Computed values

* Rb3Mn2F9 (No. 5): r2SCAN+U+rVV10 crystallographic density D_x 4.04 g/cm³
* NaFe(SeO4)2 (No. 12): r2SCAN meta-GGA computed bandgap energy 1.90 eV
* NaCuS (No. 63): r2SCAN+rVV10 E_f -0.73 eV/atom
* Y4N3 (No. 221): r2SCAN meta-GGA mean atomic volume 16.8 Å³/atom
* KY2NiO5 (No. 62): r2SCAN+U crystallographic density D_x 4.97 g/cm³, decomposition energy ΔE_d (compound minus competing phases) 46 meV atom⁻¹
* NaPt4Be2As2 (No. 123): r2SCAN+rVV10 net magnetic moment μ 0.00 μ_B/atom
* Li4TaO4F (No. 12): r2SCAN meta-GGA mean atomic volume 9.1 Å³/atom
* UAs2 (P4/nmm): DFT (PBE) site magnetic moment (max.) 1.48 μB, magnetization 0.00 T, magnitude of the spin polarisation P at the Fermi energy 0.0 %, ferromagnetic stabilization energy relative to the lowest competing magnetic order -4 meV per magnetic atom; vs measured: ordered moment = 1.6 μB (tetragonal, for U, neutron diffraction)
* YCrV2O6 (No. 15): DFT (PBE) net magnetic moment μ 0.00 μ_B/atom
* (H3O)CoBr3 (No. 4): r2SCAN meta-GGA crystallographic density D_x 3.19 g/cm³, decomposition energy ΔE_d (compound minus competing phases) 23 meV atom⁻¹, crystal binding energy relative to isolated atoms 3.05 eV/atom
* Cd2GeSe4 (No. 121): r2SCAN+rVV10 net magnetic moment μ 0.00 μ_B/atom
* RbNbF6 (No. 225): r2SCAN meta-GGA crystallographic density D_x 2.31 g/cm³, decomposition energy ΔE_d (compound minus competing phases) 28 meV atom⁻¹, crystal binding energy relative to isolated atoms 4.92 eV/atom